Simulation summary

| Formula | Symmetry | Case | Method | Largest eigenvalue of the on-site force-constant matrix (all other atoms held fixed) [eV/Å²] | on-site IFC (intermediate axis, other atoms fixed) [eV/Å²] | Minimum principal value of the onsite force-constant tensor Φ_ii (all other atoms clamped) [eV/Å²] |
|---|---|---|---|---|---|---|
| diamond cubic Si | Fd-3m | B on Si's site next to S on Si's site, charge +1, C3v symmetry, atom: the defect's B, with 3 Si as neighbours | DFT-r2SCAN | 15.8 | 15.7 | 4.45 |